Calculated properties

Al₂Pt (#225), isolated 1.88 nm thick (110) slab, 9 atomic layers thick, [11̄0] transport at 300 K, states projected onto atom-centered spheres / r2SCAN / relative contribution of atomic layer 1 from the top (aluminum and platinum) to the ballistic conductance 10.9 % / relative contribution of atomic layer 2 from the top (aluminum and platinum) to the ballistic conductance 10.7 % / relative contribution of atomic layer 3 from the top (aluminum and platinum) to the ballistic conductance 10.9 % / relative contribution of atomic layer 4 from the top (aluminum and platinum) to the ballistic conductance 11.4 % / relative contribution of atomic layer 5 from the top (aluminum and platinum) to the ballistic conductance 12.1 %
clean m-HfO₂(001), surface Hf atom (bonded to 6 O; 0.9 Å below the adsorbate-free surface's top heavy atom) beside reacted Si2H6 (split into H5Si2 (on Hf and O) and H (on Hf)), surface coverage 0.95 nm⁻² / r²SCAN ΔSCF on r²SCAN+rVV10 geometries (remark: its lab check passed, but had no case like this; the surface is metastable, as it has a lower form; other products may be lower; less sure for a transition metal in a compound) / Hf 4f7/2 binding energy shift relative to the substrate peak -0.04 eV / Hf 4f7/2 CLS in the initial-state approximation, relative to the substrate peak -0.15 eV / final-state (screening) contribution to the Hf 4f7/2 binding energy shift from the substrate line 0.11 eV
NV (#187), Pt diffusion via vacancies, on the N sublattice, in a pair with one N vacancy / r2SCAN / Bader charge on Pt at the saddle point -1.03 e / local magnetic moment on Pt in the transition state 0.03 Bohr magnetons / transition-state relaxation volume 21.0 Å³ / closest Pt-V contact in the saddle-point configuration 2.22 angstrom / closest Pt-N contact in the saddle-point configuration 2.37 angstrom
a shorted capacitor of tetragonal (P4mm) PbTiO3 (001) on SrO-ended SrRuO3(001) and under Pd(001), 17 cation planes thick, ending in TiO2, cubic perovskite SrRuO3 and fcc Pd strained to fit the film, abrupt single-domain model, at the bottom electrode / RPBE on r²SCAN+rVV10 geometries (remark: the same calculation in r2SCAN+rVV10 missed its lab check; sensitive to spin; a band edge is near the Fermi level in r2SCAN+rVV10, so carriers may spill into the film; carriers spilled into the film in r2SCAN+rVV10, so barriers and fields reflect a pinned band edge, not the interface; includes any change in the interface's bonding) / change in the interfacial barrier EC − EF on ferroelectric switching (P away from minus toward the electrode) 1.52 eV
(0001) surface of ruthenium with every fcc hollow occupied by one hydrogen atom, surface Ru atom (bonded to H and 12 Ru; 2.1 Å below the adsorbate-free surface's top heavy atom; one of 3 alike) beside intact adsorbed SiH2(NEt2)2, surface coverage 0.63 nm⁻² / r²SCAN on r²SCAN+rVV10 geometries (remark: at best metastable, as a reacted form is lower) / initial-state Bader charge of Ru (no core hole) 0.04 e / net Bader charge of the core-ionized ruthenium atom, core-hole charge included -0.26 e
amorphous oxide of In and Ga in the atomic ratio 1:2, O atom (bonded to 1 In and 2 Ga; 3.25 Å from the defect) at an O vacancy holding one H (charge +1; as H on metal; the missing O was bonded to 3 In and 1 Ga; nearest metals Ga at 1.9 Å, In at 2.1 Å, In at 2.3 Å, In at 2.7 Å and In at 3.6 Å) / LAK on r²SCAN geometries (remark: such values missed their lab check; a learned potential made the glass) / ¹⁷O quadrupole coupling C_Q (eQV_zz/h) 4.26 MHz
an extra Ni atom in amorphous HfSiO4, charge +1, mean over cells / r²SCAN+rVV10 on r²SCAN geometries (remark: not checked against measurements; a learned potential made the glass) / overall barrier to travel 10 Å from the most stable position 1.08 eV
Ta (#229), Si substituting for Ta at a ⟨100⟩ edge dislocation, b = ⟨100⟩, ξ ∥ ⟨011⟩, (011) glide plane, defect repeated periodically every 9.3 Å along the line / RPBE on PBEsol geometries (remark: the same calculation in r2SCAN missed its lab check) / dislocation binding energy Eb (Eb > 0 means attraction) 2.20 eV
amorphous oxide of In and Zn in the atomic ratio 2:1, Zn atom (bonded to 4 O; 2.47 Å from the defect) (the lower in coupling of 2 such) at interstitial H (charge -1; as a hydroxyl; nearest metals Zn at 2.4 Å, Zn at 2.5 Å, Zn at 2.5 Å, Zn at 2.6 Å and In at 3.0 Å) / r2SCAN (remark: such values missed their lab check; a learned potential made the glass; it may ionize in a larger cell; metals trap two of the electrons, and in HSE06 such forms are almost never as stable as charge +1) / ⁶⁷Zn NQCC (C_Q) -10.4 MHz / quadrupolar asymmetry 0.28
amorphous oxide of In and Ga in the atomic ratio 2:1, O atom (bonded to 3 In; 3.07 Å from the defect) at interstitial H (charge +1; as a hydroxyl; nearest metals In at 2.5 Å, In at 2.5 Å, In at 2.6 Å, In at 2.9 Å and Ga at 3.0 Å) / r2SCAN (remark: not checked against measurements; a learned potential made the glass; without the cell's charged background, about 0.2 eV higher per unit of positive charge; with the core hole its sign may differ) / initial-state chemical shift of the O 1s binding energy from its mean in the defect-free film -0.53 eV / initial-state O 1s core-level shift (CLS) from the same atom's binding energy in the pristine structure 0.07 eV
bare RuO2(110), ordered monolayer of the carboxylic acid C5H10O2 (R-COOH → RCOO* + H*, R = butyl, H* on a surface anion), 5.1 molecules per nm², 2 per cell / BEEF-vdW on rev-vdW-DF2 geometries (remark: not checked against measurements; r2SCAN+rVV10's magnetism here may be an artefact; not every molecule is bonded to the surface; protons moved, so the layer isn't quite the equation's product; without spin, though the layer may be magnetic) / SAM formation energy per molecule vs the unfunctionalized surface and gas-phase precursor (negative if exothermic) -1.68 eV
amorphous SiO2 with 4.1 OH per nm², etch step (*O)SiF3 + HF(g) + iPrOH(g) → *OH + CH3(CH(CH3)(OH))(g) + SiF4(g) (HF breaking the last Si-O back bond, with iPrOH as the proton's relay; once the site has reacted with 2 HF), at the Si that starts bonded to F at 1.56, F at 1.57, F at 1.57 and O at 1.60 Å, whose 1.60 Å bond breaks, 1.45 nm² cell / HSE06-D3(BJ)//r²SCAN+rVV10 with a CCSD(T) cluster correction (remark: r2SCAN+rVV10 missed its lab check on barriers; one patch of a glass that a learned potential made; one site of one small amorphous model; the products lie above the transition state; the saddle covers only part of the step; the surface is metastable, as it has a lower form) / activation energy from the adsorbed state 0.43 eV / energy of the transition state with respect to the infinitely separated reactants -0.79 eV / effective barrier (largest energy rise from an earlier to a later state along the pathway, including desorption) 1.06 eV
amorphous form of Ga₂O₃, Ga atom (bonded to 4 O; 3.76 Å from the defect) at an O vacancy holding two H (charge 0; as two H on metals; the missing O was bonded to 3 Ga; nearest metals Ga at 1.8 Å, Ga at 1.9 Å, Ga at 2.0 Å, Ga at 2.8 Å and Ga at 3.2 Å) / HSE06 on r²SCAN geometries (remark: such values missed their lab check; a learned potential made the glass) / ⁷¹Ga quadrupole coupling constant (C_Q) 17.1 MHz
β-Si₃N₄(0001) functionalized with 6.0 NH₂ and 6.0 NH per square nanometer, reaction N-Si(SiCl3)(NH2)2* + NH3 → N-Si(NH2)3* + SiHCl3 (co-reactant's ligand exchange; following N-H* + Si2Cl6 → N-Si(SiCl3)Cl2* + HCl and then N-Si(SiCl3)Cl2* + NH3 → N-Si(SiCl3)Cl(NH2)* + HCl and then N-Si(SiCl3)Cl(NH2)* + NH3 → N-Si(SiCl3)(NH2)2* + HCl; the grafted Si is bonded to one NH of the surface; SiCl3 = trichlorosilyl), calculated in a cell of 1.50 square nanometers / transition-state theory on HSE06-D3(BJ)//r²SCAN+rVV10 with a CCSD(T) cluster correction (remark: r2SCAN+rVV10 missed its lab check on barriers) / lg(k/s⁻¹) for passage over the barrier from the adsorbed state at 300 °C 3.7 / lg(k/s⁻¹) for passage over the barrier from the adsorbed state at 400 °C 4.7
O vacancy with 2 H atoms added near the interface between SiO₂ and the polar faces of GaN, depth 1.4 Å in a-SiO₂ from interface 2 with the N face (0001̄) of GaN / HISS (remark: one site in one model; shallow levels aren't counted; the passivant doesn't stay bonded at the defect; a nearby site is lower; a lower state of another sort isn't counted; includes a wider rearrangement of the stack) / preferred charge state in the p-type limit (Fermi level at the GaN VBM) 4 e / charge state with the lowest formation energy for EF at the CBM of GaN 0.00 e
monoclinic O₂Zr (#14), (Y_Zr + Mg_Zr) complex, charge 0, spin 1/2, about C1 symmetry, nucleus: Y with 7 O at 2.17 to 2.40 Å, part of the defect, 3.23 Å from the atom with the most spin / HSE06 / spin density integrated over the atom's Voronoi cell 0.004 electrons / local p-channel spin population (PAW-sphere projection) 0.003 electrons / d-orbital spin population in the atom's PAW sphere 0.003 electrons / Nf↑ − Nf↓ in the atom's PAW sphere 0.001 electrons
Rh(111) surface carrying 8.0 adsorbed bromine atoms per nm², with no termination before adsorption, simulation cell with a 0.75 nm² cross-section parallel to the surface / r²SCAN+rVV10 (remark: from a provisional projection; r2SCAN+rVV10's magnetism here may be an artefact) / mean ICOHP of the intact Rh–Rh back bonds before modification, for surface Rh bonded to 1 Br of the added atoms -1.27 eV / average back-bond ICOHP to Rh after surface modification (unbroken bonds, surface Rh with 1 added Br) -1.20 eV
bilayer of GaSe-type GaInS2 (S-In-Ga-S from the bottom) on GaSe-type GaInS2 (S-Ga-In-S from the bottom) in AbbA CbbC stacking, atomic planes listed from the bottom, A/B/C for anions and a/b/c for cations / r²SCAN+rVV10 (remark: not checked against measurements) / valence-band maximum (VBM) energy referenced to the upper vacuum level, at a fraction 0.21 of the path from Γ to K -6.123 eV / wavefunction weight on layer 1 from the bottom at the valence band edge Ev 50 % / wavefunction weight on layer 2 from the bottom at the valence band edge Ev 50 % / vacuum-aligned CBM at the Gamma point (top-side vacuum reference) -4.118 eV / layer 1 character of the conduction-band minimum (bottom layer = 1) 50 % / layer 2 character of the conduction-band minimum (bottom layer = 1) 50 %
hydroxylated (0001) surface of hexagonal La₂O₃ with 10.0 OH groups per nm², O atom (in C3H7AlO; bonded to C and Al) of the adsorbed product of the step O-H* + O-AlMe(OiPr)* → (O)2Al(OiPr)* + CH4 (earlier: AlMe2(OiPr) monomer binds at O-H and loses Me as CH4), surface coverage 0.83 nm⁻² / PBEsol ΔSCF on r²SCAN+rVV10 geometries (remark: not checked against measurements; one of several forms of this termination; the surface is metastable, as it has a lower form; the product may have lower forms; a little less sure, as it converged slowly) / chemical shift ΔEb of the O 1s photoelectron line, taking O attached to C and Al in gas-phase AlMe₂(OiPr) as zero -1.87 eV
4H-SiC (P63mc), Re on C's site, 4H polytype, quasi-cubic (k) C site, charge +1, 2 unpaired electrons, Re relaxed off the site, no free-carrier scattering, 1e20 defects/cm³ / PBEsol (partly with r²SCAN force constants) + T-matrix and Boltzmann transport (remark: the same calculation in r2SCAN missed its lab check on dopants that give free carriers; leaves out scattering by the defect's spin or reorientation; from a small supercell, whose images affect the defect strongly) / average phonon-defect scattering rate at 2 THz due to the mass difference only 5.4 ns⁻¹ / average phonon-defect scattering rate at 3 THz due to the mass difference only 79 ns⁻¹ / average phonon-defect scattering rate at 4 THz due to the mass difference only 790 ns⁻¹ / average phonon-defect scattering rate at 6 THz due to the mass difference only 120 ns⁻¹ / average phonon-defect scattering rate at 8 THz due to the mass difference only 60 ns⁻¹ / average phonon-defect scattering rate at 12 THz due to the mass difference only 87 ns⁻¹
GaN, (S_N + Mn_Ga) complex, charge +1, spin 2, about Cs symmetry, nucleus: Ga with 4 N at 1.94 to 1.96 Å, 3.29 Å from the atom with the most spin, mean of 2 alike / DD-PBE0 on HSE06 geometries / spin density integrated over the atom's Voronoi cell 0.009 electrons
amorphous In-Ga-Zn oxide (In:Ga:Zn = 1:3:6), Zn atom (bonded to 4 O; 2.43 Å from the defect) at an O vacancy (charge +2; the missing O was bonded to 1 Ga and 2 Zn; nearest metals Zn at 2.3 Å, Zn at 2.4 Å, Zn at 2.9 Å, Ga at 3.0 Å and Ga at 3.1 Å) / HSE06 on r²SCAN geometries (remark: such values missed their lab check; a learned potential made the glass; includes a lasting rearrangement of the glass) / ⁶⁷Zn NQCC (C_Q) 38.4 MHz
H-covered (0001̄) surface of InN, reaction GeH4(g) + H* → GeH3* + H2(g) (exchange with a surface group; the molecule's H atom bonds to the surface group's H atom, and the rest of the molecule stays on the surface) at a surface N atom, 0.75 ML H coverage, 1.30 nm² surface cell / RPBE//r²SCAN+rVV10 (remark: not checked against measurements) / energy of adsorption before reaction, with negative values for bound states 0.10 eV / E_rxn (separated products vs. separated reactants) 0.57 eV / reaction energy ΔE, separated reactants → adsorbed products (before desorption) 0.59 eV / product desorption energy -0.02 eV
reaction Co(iPr-amd)2* → Co(iPr-amd)* + iPr-amd* on Si-terminated CoSi2(111), iPr-amd: N,N'-diisopropylacetamidinate / RPBE//rev-vdW-DF2 (remark: may be bound too weakly, as this method favours another spin; the reactant is unbound in this method, so this means little) / ETS − EIS, with the adsorbed reactant as initial state 0.22 eV
bare Pnma-NiSi(010) (shortest cell edge along b), surface Ni atom (bonded to 4 Si, and to Zr of the adsorbate; 0.1 Å below the adsorbate-free surface's top heavy atom) beside intact adsorbed Zr(NEtMe)4, surface coverage 0.44 nm⁻² / r²SCAN ΔSCF on r²SCAN+rVV10 geometries (remark: its lab check passed, but had no case like this; the thin slab distorts; the surface is metastable, as it has a lower form; partly dissociated, with a bond stretched by over 18%) / Ni 2p3/2 binding energy shift relative to the substrate peak -0.65 eV / Ni 2p3/2 CLS in the initial-state approximation, relative to the substrate peak -0.75 eV / final-state (screening) contribution to the Ni 2p3/2 binding energy shift from the substrate line 0.10 eV
CN₄Si₂ (#41), Rh_C / r2SCAN (remark: this charge state isn't settled) / Bader charge of the Rh atom in charge state 0 0.98 e / Bader charge of the Rh atom in charge state -1 0.93 e
amorphous Y₂Si₂O₇ network, one triplet O2 molecule, at the bottleneck of one simulation cell, centered 1.76 Å from the nearest atom of the unperturbed glass, shortest guest–host contact O···O 2.29 Å / transition-state theory on r²SCAN+rVV10 (remark: not checked against measurements; a learned potential made the glass; the search can miss sites where the gas takes an electron or reacts; what the saddle joins is unconfirmed; the top is approximate, as no saddle converged; uncertain by an order of magnitude or more; a real film may be far more permeable) / log10 P at 25 °C for that cell (dilute-gas permeability P in mol/(m·s·Pa)) -49.5 / log10 P at 200 °C for that cell (dilute-gas permeability P in mol/(m·s·Pa)) -37.0 / log10 P at 400 °C for that cell (dilute-gas permeability P in mol/(m·s·Pa)) -30.6 / log10 P at 900 °C for that cell (dilute-gas permeability P in mol/(m·s·Pa)) -24.1
GaF₃(011̄2) with a single GaF₃ unit added, ligand transfer F* + AlCl(CH3)2 → CH3* + AlFCl(CH3), which hands CH3 to the added Ga atom (originally bonded to 6 F), simulation cell with a 2.01 nm² cross-section parallel to the surface / r²SCAN+rVV10 / q_Bader(Ga, reacting atom) at the TS 2.17 e / q_Bader(F, reacting atom) at the TS -0.80 e / q_Bader(Al, reacting atom) at the TS 2.44 e / q_Bader(C, reacting atom) at the TS -0.76 e
NW (#221), migration of the S interstitial, at the energy minimum S displaces one N atom and sits on its lattice site / RPBE + harmonic transition-state theory on rescaled r²SCAN geometries and vibrations (remark: not checked against measurements; the lowest interstitial has a host atom off its site, which may take a high barrier to reach; in the undisturbed crystal it would dissolve less, bind to vacancies more strongly and perhaps move faster; one saddle of the network is mostly a move of host atoms, with an assumed prefactor; a lower path may have been missed; most of the impurity would be trapped at vacancies, so a measured diffusivity would be lower) / log₁₀[D(100 °C)/(m² s⁻¹)] -62.9 / log₁₀[D(400 °C)/(m² s⁻¹)] -38.0 / log₁₀[D(800 °C)/(m² s⁻¹)] -26.4 / activation energy for diffusion from the Arrhenius slope at 400 °C 4.14 eV / log10 of the diffusion pre-exponential factor D0 (m²/s) at 400 °C -6.9
alpha-Al2O3 (R-3c), Cl on O's site next to Y on Al's site, in its lowest form at each charge / DD-r²SCAN (remark: not checked against measurements) / charge-state transition level (+/2+) referenced to the VBM 1.26 eV / pressure derivative of the (+2/+1) level position above the valence-band maximum -12 meV/GPa / rate of change with pressure of EC − ET for the (+2/+1) level 62 meV/GPa
CH3CH(CH2)CH3 adsorbed on Al/Cu-terminated θ-CuAl2(101) / rev-vdW-DF2 / shortest adsorbate-to-substrate C–Al bond distance 2.01 angstrom / d_max(C-C) within the adsorbate 1.54 angstrom
wurtzite Al0.75Sc0.25N with Zn on 8.33% of the cation sites and Zr on 8.33% of the cation sites, stress-free, one quasi-random Al28Sc12Zr4Zn4N48 cell, uniform polarization reversal through the layered hexagonal structure / r2SCAN (remark: not checked against measurements) / energy barrier for polarization reversal 90.5 meV per formula unit / energy difference between the reversed and initial states at fixed dopant positions 5.2 meV per formula unit / switched charge density along c divided by two (Ps) 108.7 μC/cm²